{"compound": "MnFe₄", "space_group": "I4/mmm", "method": "vdW-DF-C09", "net spin moment [μB/atom]": 1.8}
{"compound": "Ga₂CoFe", "space_group": "P4/mmm", "method": "WC", "net spin moment [μB/atom]": 0.1}
{"compound": "FeMnCl₄", "system": "two-dimensional crystal", "method": "HSE06", "net spin moment [μB/atom]": 1.5}
{"compound": "Ni₂CoFeB₂", "space_group": "Fmm2", "method": "PBEsol", "net spin moment [μB/atom]": 0.4}
{"compound": "Heusler SnFeRu₂", "method": "r2SCAN", "net spin moment [μB/atom]": 1.1, "measured": "saturation moment per atom 0.825 μB (Heusler, 77 K, in a field of 7 kOe)"}
{"compound": "Ba6IrMn5O18", "space_group": "P3m1", "method": "r2SCAN", "net spin moment [μB/atom]": 0.7}
{"compound": "TiCdPr₂O₆", "space_group": "Fm-3m", "method": "r2SCAN", "net spin moment [μB/atom]": 0.4}
{"compound": "Co2Ag", "space_group": "I4/mmm", "system": "-1.2% biaxial strain in the (001) plane", "method": "PBEsol", "net spin moment [μB/atom]": 1.1}
{"compound": "VMnBa₃O₇", "space_group": "I4mm", "method": "PBE+U", "net spin moment [μB/atom]": 0.3}
{"compound": "Mn₅SbO₁₂", "space_group": "C2/m", "system": "+1.2% biaxial strain in the (001) plane", "method": "LDA+U", "net spin moment [μB/atom]": 0.9}
{"compound": "Mn₂P₂S₃Se₃", "space_group": "R3", "system": "+1% biaxial strain in the (0001) plane", "method": "LDA", "net spin moment [μB/atom]": 0.0}
{"compound": "Co2Cu3", "space_group": "R-3m", "system": "-1.5% biaxial strain in the (0001) plane", "method": "LDA", "net spin moment [μB/atom]": 0.5}